Computed values

* aluminium (Fm-3m), beryllium diffusing by the vacancy mechanism, substituting for Al, as a complex with a vacant Al site: DFT-r2SCAN (remark: this method missed its lab check on differences between solutes) activation energy for diffusion including vacancy formation, thermal equilibrium vacancies 1.33 eV, activation energy of diffusion at a fixed vacancy concentration 0.59 eV